DFT results

ScTiPdPt in F-43m was studied in DFT-r2SCAN, where its Re εr at 633 nm wavelength equals -6.2 and its dielectric loss factor ε″ at 633 nm wavelength equals 7.3.
Sr3N2 in R-3 was studied in DFT-r2SCAN, where its Re εr at 633 nm wavelength equals 6.4 and its dielectric loss factor ε″ at 633 nm wavelength equals 5.4.
HfNbGe2Sb2 in P4mm was studied in DFT-r2SCAN, where its Re εr at 633 nm wavelength equals 20 and its dielectric loss factor ε″ at 633 nm wavelength equals 20.
MgCoNiSn in F-43m was studied in DFT-r2SCAN, where its Re εr at 633 nm wavelength equals 0.68 and its dielectric loss factor ε″ at 633 nm wavelength equals 15.
Within DFT-r2SCAN, Mg3Ag3In2 in Pmmn is found to have a Re εr at 633 nm wavelength of -20 and a dielectric loss factor ε″ at 633 nm wavelength of 42.
Zr3Se2 in I4/mmm was studied in r2SCAN+rVV10, where its Re εr at 633 nm wavelength equals 5.5 and its dielectric loss factor ε″ at 633 nm wavelength equals 10.
Within DFT-r2SCAN, BaPtCu in P-6m2 is found to have a Re εr at 633 nm wavelength of 8.2 and a dielectric loss factor ε″ at 633 nm wavelength of 11.
Within DFT-r2SCAN, Y2Pt4Ga5 in Fmmm is found to have a Re εr at 633 nm wavelength of 0.08 and a dielectric loss factor ε″ at 633 nm wavelength of 16.
Mg6Cu16Si7 in Fm-3m was studied in DFT-r2SCAN, where its Re εr at 633 nm wavelength equals 4.8 and its dielectric loss factor ε″ at 633 nm wavelength equals 29.
Within r2SCAN+rVV10, PuAuBi2 in P4/nmm is found to have a Re εr at 633 nm wavelength of 0.12 and a dielectric loss factor ε″ at 633 nm wavelength of 25.
Within DFT-r2SCAN, Ca2ZnIn8 in P4/mmm is found to have a Re εr at 633 nm wavelength of -24 and a dielectric loss factor ε″ at 633 nm wavelength of 17.
Within DFT-r2SCAN, Y2RhGa in P21/m is found to have a Re εr at 633 nm wavelength of -4.4 and a dielectric loss factor ε″ at 633 nm wavelength of 15.
ordered Mg0.5Zn1.5Pd in C2/m was studied in DFT-r2SCAN, where its Re εr at 633 nm wavelength equals -13 and its dielectric loss factor ε″ at 633 nm wavelength equals 11.
Within DFT-r2SCAN, NiGa in P6/mmm is found to have a Re εr at 633 nm wavelength of -8.1 and a dielectric loss factor ε″ at 633 nm wavelength of 19.
Within DFT-r2SCAN, Ho2Ni12P7 in P-6 is found to have a Re εr at 633 nm wavelength of -0.08 and a dielectric loss factor ε″ at 633 nm wavelength of 14.
Within DFT-r2SCAN, YIrAl in Pbcm is found to have a Re εr at 633 nm wavelength of 3.0 and a dielectric loss factor ε″ at 633 nm wavelength of 21.
Sr2Ag4Sn3Ge in P-4m2 was studied in DFT-r2SCAN, where its Re εr at 633 nm wavelength equals -7.4 and its dielectric loss factor ε″ at 633 nm wavelength equals 6.9.
RhPd3Cu12 in P4/mmm was studied in DFT-r2SCAN, where its Re εr at 633 nm wavelength equals -9.7 and its dielectric loss factor ε″ at 633 nm wavelength equals 18.
LaNiCuSn2 in P4/nmm was studied in DFT-r2SCAN, where its Re εr at 633 nm wavelength equals -4.2 and its dielectric loss factor ε″ at 633 nm wavelength equals 16.
Within r2SCAN+rVV10, Y6Rh2AuTe3 in C2/m is found to have a Re εr at 633 nm wavelength of 4.7 and a dielectric loss factor ε″ at 633 nm wavelength of 5.1.
CaIn2Bi5 in I4/mmm was studied in r2SCAN+rVV10, where its Re εr at 633 nm wavelength equals -23 and its dielectric loss factor ε″ at 633 nm wavelength equals 21.
LuZn12 in I4/mmm was studied in DFT-r2SCAN, where its Re εr at 633 nm wavelength equals 2.6 and its dielectric loss factor ε″ at 633 nm wavelength equals 34.
Within DFT-r2SCAN, ZrP2 in I4/mcm is found to have a Re εr at 633 nm wavelength of 15 and a dielectric loss factor ε″ at 633 nm wavelength of 9.5.
Within DFT-r2SCAN, Y8BSe3S4 in R-3m is found to have a Re εr at 633 nm wavelength of -2.4 and a dielectric loss factor ε″ at 633 nm wavelength of 5.3.
Hf3RuAl3Si2 in P-62m was studied in DFT-r2SCAN, where its Re εr at 633 nm wavelength equals 7.5 and its dielectric loss factor ε″ at 633 nm wavelength equals 27.
Within DFT-r2SCAN, Cu5Au5In2 in C2/m is found to have a Re εr at 633 nm wavelength of -11 and a dielectric loss factor ε″ at 633 nm wavelength of 8.0.
Within DFT-r2SCAN, V6IrPt in Pm-3 is found to have a Re εr at 633 nm wavelength of -8.1 and a dielectric loss factor ε″ at 633 nm wavelength of 41.
Ta4Nb5W in P4/mmm was studied in DFT-r2SCAN, where its Re εr at 633 nm wavelength equals -1.1 and its dielectric loss factor ε″ at 633 nm wavelength equals 15.
ErTl in Pm-3m was studied in DFT-r2SCAN, where its Re εr at 633 nm wavelength equals -5.2 and its dielectric loss factor ε″ at 633 nm wavelength equals 26.
Within DFT-r2SCAN, Ba4Cu3O6Se in Im-3m is found to have a Re εr at 633 nm wavelength of 2.7 and a dielectric loss factor ε″ at 633 nm wavelength of 2.0.
Within DFT-r2SCAN, PtAu5Zn6 in Immm is found to have a Re εr at 633 nm wavelength of -14 and a dielectric loss factor ε″ at 633 nm wavelength of 5.8.
Within DFT-r2SCAN, Hf3Zr2In in Cmmm is found to have a Re εr at 633 nm wavelength of -4.1 and a dielectric loss factor ε″ at 633 nm wavelength of 19.